DFT results

DFT-PBEsol gives HfTi3Si4 (Pmmm) (-2.25% uniaxial strain along [001]) a volume of 14.8 Å³/atom.

Stillinger-Weber (force field) predicts that CdS2TeZn2 (P3m1) (+0.5% (11-20) biaxial strain) has an energy relative to the unstrained cell of 0.515 meV/atom and a mean in-plane stress, positive in tension of 0.683 GPa.

MACE-MPA-0 (machine-learned potential) gives Na2O (Pn-3m) a lowest optical phonon at the zone centre (negative if imaginary) of -99.81 cm⁻¹.

PW91 gives wurtzite InP (P63mc) a shear modulus (Hill average) of 31.02 GPa, a Young's modulus (Hill average) of 79.47 GPa, an elastic constant C11 of 105.0 GPa, an elastic constant C12 of 42.87 GPa and an elastic constant C13 of 32.23 GPa. Experiment gives InP (F-43m) a shear modulus of 33 GPa and a Young's modulus of 89 GPa.

DFT (LDA) predicts that As3Ga3In2P2 (Imm2) (under 4 GPa) has a calculated smallest direct gap of 0.525 eV.

DFT-PBEsol predicts that anti-Ruddlesden-Popper Ca4Sb2O (I4/mmm) (on the lattice of Ca4Bi2O) has a bulk modulus of 45 GPa.

PBE+U predicts that Br6EuK3Rb (R-3c) has a volume of 38.5 Å³/atom.

SevenNet-0 (machine-learned potential) predicts that Cd2S2SeZn (P3m1) (+2.25% (0001) biaxial strain) has an energy relative to the unstrained cell of 6.267 meV/atom and a mean in-plane stress, positive in tension of 1.721 GPa.